Compound, Space group, Case, Functional, Remark, Result
InN4Sc3, No. 221, "-2.4% biaxial strain parallel to (001), zero out-of-plane strain", DFT-PBE, -, mean nearest-neighbour distance 2.231 angstrom; minimum first-shell coordination distance d_min of Sc 2.231 angstrom; longest Sc–neighbour distance in the first coordination sphere 2.286 angstrom
C5Hf4Zr, No. 166, -, DFT-PBE, -, cell volume per atom 12.6 Å³ per atom
Al6TaTi, No. 65, -, DFT-r2SCAN, -, longest Ti–neighbour distance in the first coordination sphere 2.866 angstrom
Cl3Mg2PSn, No. 123, -, DFT-PBE, -, unit-cell parameter a 5.440 angstrom; c-axis length 5.636 angstrom; density 3.033 g/cc; mean nearest-neighbour distance 2.720 angstrom
SnSi2CGe2, I-4m2, -, LAK, -, cell volume per atom 19.9 Å³ per atom
BiNa6O8Sb, No. 3, -, RPBE, doubtful: it includes the strain energy of another functional's geometry, ΔHf -1.35 eV/atom
S3TeV2, No. 156, -, optB88-vdW, -, DOS within ~0.2 eV of EF 0.676 states/eV per atom; spin polarisation of the electronic states near the Fermi level -34.22 %; maximum spin magnetic moment on a single atom 0.661 μ_B
AuCo4In3, No. 187, under 5 GPa, DFT-r2SCAN, -, magnetic moment per atom 0.94 μB/atom
CdO4Zn3, No. 8, +1.5% (001) biaxial strain, DFT-PBE, -, strain energy 2.664 meV atom⁻¹; avg. in-plane stress (+ = tension) 2.250 GPa
Ti2WMoAl12, P4/mmm, -, PET-OMat-S (machine-learned potential), -, C44 91.07 GPa; ν_VRH 0.229; polycrystalline longitudinal sound velocity 6.912 km/s; isotropic aggregate VS 4.099 km/s; θD^el 543.0 K
HfZrO4, Pmmn, +1.6% uniaxial strain along [100], DFT-PBEsol, -, strain energy 1.968 meV atom⁻¹; stress along the uniaxial loading direction (positive for tension) 3.775 GPa
CaSrSn2O6, Pmm2, -, r2SCAN+rVV10, doubtful: it includes the strain energy of another functional's geometry, ΔHf -2.46 eV/atom